Q: What does r2SCAN shifted to the HSE06 gap give for Ca4 N4 Si1 (space group P-1)?
A: The index of refraction at 13° to the b-axis for a wavelength of 589 nm is 2.32, the 589 nm refractive index along an indicatrix axis inclined at 43° to a is 2.38 and the n at 589 nm along the indicatrix axis 44° from the crystallographic c axis is 2.42.

Task: estimate the r²SCAN result for Ni1 Sn1 (space group Pbam).
Answer: hyperbolic bandwidth 0.00 eV and average interband ε₂ between 800 and 2500 nm 31

Task: estimate the r²SCAN result for Hf1 Ni1 Pd2 (space group P4/mmm).
Answer: reflectivity (450 nm) 61 %, reflectivity (550 nm) 63 %, reflectivity (633 nm) 63 % and reflectivity (650 nm) 62 %

Q: What does r²SCAN give for MnRu6Ga5 (space group Cmmm)?
A: The largest on-site spin moment (sphere-integrated) is 3.13 μB.

Q: What does r2SCAN+rVV10 give for RbAgSe (space group P63/mmc)?
A: The elastic shear modulus is 19.2 GPa, the Young's modulus (Y) is 48.3 GPa, the Poisson's ratio is 0.26, the ρ_calc is 5.23 g/cm³, the bulk modulus (K) is 29.4 GPa and the universal elastic anisotropy index is 0.61.

Q: What does r²SCAN give for Pd12In3Sn (space group P4/mmm)?
A: The Pd–In nearest-neighbor distance is 2.82 Å, the distance between nearest palladium atoms is 2.82 Å and the Pd–Sn nearest-neighbor distance is 2.82 Å.

Q: What does r2SCAN+rVV10 give for As1 I6 K1 Tl2 (space group R3)?
A: The electric field gradient Vzz at K is 0.90 ×10²¹ V/m², the quadrupole asymmetry parameter for potassium is 0.00, the magnitude of the K quadrupole coupling constant is 1.32 MHz, the highest nuclear quadrupole resonance frequency of potassium is 0.658 MHz, the electric field gradient Vzz at As is -0.37 ×10²¹ V/m² and the quadrupole asymmetry parameter for arsenic is 0.00.

Q: What does r²SCAN give for 6H-SrIrO3 (space group C2/c)?
A: The DOS at the Fermi level (SOC included) is 0.42 per eV per atom.